the reaction SiN* → N* + Si* on Ir(111)
functional: harmonic transition-state theory on r²SCAN+rVV10//rev-vdW-DF2
remark: the same calculation in rev-vdW-DF2 missed its lab check on barriers
log10 k_fwd (s⁻¹) at 200 °C: 9.4
log10 k_fwd (s⁻¹) at 300 °C: 9.9
log10 k_fwd (s⁻¹) at 400 °C: 10.3
log10(k_rev/s⁻¹) at 300 °C, per site at unit coverages: 3.6

*CH3C(O)CHC(CH2)O → *CH2C(O)CHC(CH2)O + *H over Mo(111)
functional: harmonic transition-state theory on r²SCAN+rVV10//rev-vdW-DF2
remark: the same calculation in rev-vdW-DF2 missed its lab check on barriers
log10 k_fwd (s⁻¹) at 200 °C: 11.2
log10 k_fwd (s⁻¹) at 300 °C: 11.4
log10 k_fwd (s⁻¹) at 400 °C: 11.6
log10(k_rev/s⁻¹) at 300 °C, per site at unit coverages: 6.2

reaction SiH4* + Cl* → SiH3* + HCl* on Si-terminated CoSi2(111)
functional: harmonic transition-state theory on rev-vdW-DF2
remark: this method missed its lab check on barriers; an adsorbed state has a lower form, perhaps behind a barrier; only an estimate, as no saddle converged
log10 of the forward rate constant in s⁻¹ at 200 °C, per site at unit coverages: 7.0
log10 of the forward rate constant in s⁻¹ at 300 °C, per site at unit coverages: 7.9
log10 of the forward rate constant in s⁻¹ at 400 °C, per site at unit coverages: 8.5

H loss from CH3CH2CH* to give CH3CH2C* and H* on the Si-terminated (10-11) facet of hexagonal-phase MoSi2
functional: harmonic transition-state theory on optB88-vdW//rev-vdW-DF2
remark: the same calculation in rev-vdW-DF2 missed its lab check on barriers
log10 k_fwd (s⁻¹) at 200 °C: 5.6
log10 k_fwd (s⁻¹) at 300 °C: 6.9
log10 k_fwd (s⁻¹) at 400 °C: 7.8
log10(k_rev/s⁻¹) at 300 °C, per site at unit coverages: 8.1

reaction CO* → C* + O* on Al-terminated θ-CuAl2(001) precovered with 10.9 O per nm², 1.46 nm² cell
functional: harmonic transition-state theory on optB88-vdW//rev-vdW-DF2
remark: the same calculation in rev-vdW-DF2 missed its lab check on clean surfaces' barriers; the surface itself rearranges; the layer rearranges into a higher form than its reference, and a lower one may exist; an adsorbed state may be short-lived; the layer has a lower arrangement that the search missed; the saddle has no imaginary mode on a rigid slab; may include a further rebuilding of the surface; the saddle is mainly another motion than the bond's breaking
log10 k_fwd (s⁻¹) at 200 °C: 5.5
log10 k_fwd (s⁻¹) at 300 °C: 6.7
log10 k_fwd (s⁻¹) at 400 °C: 7.6

CH3C(C)C(C)CH3* dissociation into CH3C(C)CCH3* and C* on Ru(0001)
functional: harmonic transition-state theory on RPBE//rev-vdW-DF2
log10 k_fwd (s⁻¹) at 200 °C: -1.0
log10 k_fwd (s⁻¹) at 300 °C: 1.5
log10 k_fwd (s⁻¹) at 400 °C: 3.2
log10(k_rev/s⁻¹) at 300 °C, per site at unit coverages: 5.4

the reaction Co(tmeda)Cl2* + Si* → Co(tmeda)Cl* + SiCl* on Co/Si-terminated CoSi(100), tmeda: tetramethylethylenediamine
functional: harmonic transition-state theory on RPBE//rev-vdW-DF2
log10 of the forward rate constant in s⁻¹ at 200 °C, per site at unit coverages: 9.6
log10 of the forward rate constant in s⁻¹ at 300 °C, per site at unit coverages: 10.2
log10 of the forward rate constant in s⁻¹ at 400 °C, per site at unit coverages: 10.6
log10(k_rev/s⁻¹) at 300 °C, per site at unit coverages: 10.7

the reaction Al(acac)I* → Al(acac)* + I* on Al/Sc-terminated Al3Sc(111), acac: acetylacetonate
functional: harmonic transition-state theory on optB88-vdW//rev-vdW-DF2
remark: the same calculation in rev-vdW-DF2 missed its lab check on barriers
log10 k_fwd (s⁻¹) at 200 °C: 9.3
log10 k_fwd (s⁻¹) at 300 °C: 10.1
log10 k_fwd (s⁻¹) at 400 °C: 10.7
log10(k_rev/s⁻¹) at 300 °C, per site at unit coverages: 10.9

splitting of surface-bound Si2Cl6 into 2 surface-bound SiCl3 fragments on silicon-terminated Mo5Si3(110)
functional: harmonic transition-state theory on optB88-vdW//rev-vdW-DF2
remark: the same calculation in rev-vdW-DF2 missed its lab check on barriers; the path may rise further; a lower path, on which other bonds change too, may exist; only an estimate, as no saddle converged
log10 k_fwd (s⁻¹) at 200 °C: 4.3
log10 k_fwd (s⁻¹) at 300 °C: 5.6
log10 k_fwd (s⁻¹) at 400 °C: 6.5
log10(k_rev/s⁻¹) at 300 °C, per site at unit coverages: -8.6
log10 of the reaction probability per gas-surface collision at 300 °C: -5.7

surface reaction NiF2* → NiF* + F* on the Ni-terminated δ-Ni2Si(100) surface (axes b < a < c)
functional: harmonic transition-state theory on RPBE//rev-vdW-DF2
remark: a pose with a barely broken bond is lower; no saddle, as the path falls straight to the products
log10 k_fwd (s⁻¹) at 200 °C: 12.2
log10 k_fwd (s⁻¹) at 300 °C: 12.2
log10 k_fwd (s⁻¹) at 400 °C: 12.3

the reaction C2H2* → CHC* + H* on Mo/N-terminated β-Mo2N(001)
functional: harmonic transition-state theory on r²SCAN+rVV10//rev-vdW-DF2
remark: the same calculation in rev-vdW-DF2 missed its lab check on barriers
log10 k_fwd (s⁻¹) at 200 °C: 10.4
log10 k_fwd (s⁻¹) at 300 °C: 10.8
log10 k_fwd (s⁻¹) at 400 °C: 11.2
log10(k_rev/s⁻¹) at 300 °C, per site at unit coverages: 8.5
log10 of the reaction probability per gas-surface collision at 300 °C: 0.0

RuH2(PF3)* → RuH(PF3)* + H* step on ruthenium/silicon-terminated CsCl-type RuSi(110)
functional: harmonic transition-state theory on r²SCAN+rVV10//rev-vdW-DF2
remark: the same calculation in rev-vdW-DF2 missed its lab check on barriers
log10 k_fwd (s⁻¹) at 200 °C: 7.3
log10 k_fwd (s⁻¹) at 300 °C: 8.3
log10 k_fwd (s⁻¹) at 400 °C: 9.0
log10(k_rev/s⁻¹) at 300 °C, per site at unit coverages: 9.8

*AlH2Cl → *AlH2 + *Cl over W(110)
functional: harmonic transition-state theory on RPBE//rev-vdW-DF2
remark: the barrier may be far too high, as the path may not begin at the reactant's lowest pose
log10 k_fwd (s⁻¹) at 200 °C: 1.9
log10 k_fwd (s⁻¹) at 300 °C: 3.7
log10 k_fwd (s⁻¹) at 400 °C: 5.0
log10(k_rev/s⁻¹) at 300 °C, per site at unit coverages: 6.8
log10 of the reaction probability per gas-surface collision at 300 °C: 0.0

the reaction AlCpI* → Al(Cp)* + I* on Al/Ir-terminated IrAl(110)
functional: harmonic transition-state theory on rev-vdW-DF2
remark: this method missed its lab check on barriers; the saddle has no imaginary mode on a rigid slab; close to its periodic image, so may depend on the cell's size
log10 k_fwd (s⁻¹) at 200 °C: 5.7
log10 k_fwd (s⁻¹) at 300 °C: 6.8
log10 k_fwd (s⁻¹) at 400 °C: 7.6
log10(k_rev/s⁻¹) at 300 °C, per site at unit coverages: 4.9

TaN(10-11) surface reaction CH2NH* → CHNH* + H* (ε phase, N-terminated slab)
functional: harmonic transition-state theory on RPBE//rev-vdW-DF2
log10 k_fwd (s⁻¹) at 200 °C: 7.3
log10 k_fwd (s⁻¹) at 300 °C: 8.3
log10 k_fwd (s⁻¹) at 400 °C: 9.0
log10(k_rev/s⁻¹) at 300 °C, per site at unit coverages: 2.9
log10 of the reaction probability per gas-surface collision at 300 °C: 0.0

SiBr2Cl2* → SiBr2Cl* + Cl* on the Si/Ti-terminated C54-TiSi2(131) surface (lattice parameters a < b < c)
functional: harmonic transition-state theory on optB88-vdW//rev-vdW-DF2
remark: the same calculation in rev-vdW-DF2 missed its lab check on barriers; it probably has a faster way to split
log10 k_fwd (s⁻¹) at 200 °C: 13.0
log10 k_fwd (s⁻¹) at 300 °C: 13.1
log10 k_fwd (s⁻¹) at 400 °C: 13.1
log10(k_rev/s⁻¹) at 300 °C, per site at unit coverages: -11.6
log10 of the reaction probability per gas-surface collision at 300 °C: 0.0

Al(C2H5)2Cl* → Al(C2H5)Cl* + C2H5* reaction on aluminum-terminated γ-TiAl(110)
functional: harmonic transition-state theory on r²SCAN+rVV10//rev-vdW-DF2
remark: the same calculation in rev-vdW-DF2 missed its lab check on barriers; the slab's lower magnetic state isn't used
log10 k_fwd (s⁻¹) at 200 °C: 11.6
log10 k_fwd (s⁻¹) at 300 °C: 11.8
log10 k_fwd (s⁻¹) at 400 °C: 11.9
log10(k_rev/s⁻¹) at 300 °C, per site at unit coverages: 11.3
log10 of the reaction probability per gas-surface collision at 300 °C: 0.0

the reaction CH3I* → CH3* + I* on Al/Ni-terminated NiAl(110)
functional: harmonic transition-state theory on r²SCAN+rVV10//rev-vdW-DF2
remark: the same calculation in rev-vdW-DF2 missed its lab check on barriers
log10 k_fwd (s⁻¹) at 200 °C: 11.0
log10 k_fwd (s⁻¹) at 300 °C: 11.5
log10 k_fwd (s⁻¹) at 400 °C: 11.9
log10(k_rev/s⁻¹) at 300 °C, per site at unit coverages: 0.8
log10 of the reaction probability per gas-surface collision at 300 °C: 0.0

*SiCl2(CH3)2 → *SiCl(CH3)2 + *Cl over Ni(111)
functional: harmonic transition-state theory on RPBE//rev-vdW-DF2
remark: further bonds break past the saddle; the reactant is unbound in this method, so this means little
log10 k_fwd (s⁻¹) at 200 °C: 2.0
log10 k_fwd (s⁻¹) at 300 °C: 3.8
log10 k_fwd (s⁻¹) at 400 °C: 5.0

*N(CH3)2 → *CH3NCH2 + *H over Rh(111)
functional: harmonic transition-state theory on r²SCAN+rVV10//rev-vdW-DF2
remark: the same calculation in rev-vdW-DF2 missed its lab check on barriers; the slab's lower magnetic state isn't used
log10 k_fwd (s⁻¹) at 200 °C: 9.1
log10 k_fwd (s⁻¹) at 300 °C: 9.8
log10 k_fwd (s⁻¹) at 400 °C: 10.3
log10(k_rev/s⁻¹) at 300 °C, per site at unit coverages: 6.1

step TiI* + H* → Ti* + HI* on the N/Ti-terminated TiN(100) surface
functional: harmonic transition-state theory on rev-vdW-DF2
remark: this method missed its lab check on barriers; no saddle, and the path may rise further
log10 of the forward rate constant in s⁻¹ at 200 °C, per site at unit coverages: -9.6
log10 of the forward rate constant in s⁻¹ at 300 °C, per site at unit coverages: -5.5
log10 of the forward rate constant in s⁻¹ at 400 °C, per site at unit coverages: -2.7

SiI(ads) → I(ads) + Si(ads) on IrSi(011) (Si termination, cell axes b < a < c)
functional: harmonic transition-state theory on RPBE//rev-vdW-DF2
remark: an adsorbate has partly split
log10 k_fwd (s⁻¹) at 200 °C: 12.1
log10 k_fwd (s⁻¹) at 300 °C: 12.2
log10 k_fwd (s⁻¹) at 400 °C: 12.2

elementary step MoO(OH)Cl2* + * → MoO2Cl2* + H* on Mo3Si(110) with Si termination
functional: harmonic transition-state theory on r²SCAN+rVV10//rev-vdW-DF2
remark: the same calculation in rev-vdW-DF2 missed its lab check on barriers
log10 k_fwd (s⁻¹) at 200 °C: 0.7
log10 k_fwd (s⁻¹) at 300 °C: 2.9
log10 k_fwd (s⁻¹) at 400 °C: 4.4
log10(k_rev/s⁻¹) at 300 °C, per site at unit coverages: 3.1

CHCCHCC* → CHCC* + CHC* on Al/Co-terminated CoAl(110)
functional: harmonic transition-state theory on optB88-vdW//rev-vdW-DF2
remark: the same calculation in rev-vdW-DF2 missed its lab check on barriers
log10 k_fwd (s⁻¹) at 200 °C: -3.7
log10 k_fwd (s⁻¹) at 300 °C: -0.7
log10 k_fwd (s⁻¹) at 400 °C: 1.4
log10(k_rev/s⁻¹) at 300 °C, per site at unit coverages: 5.4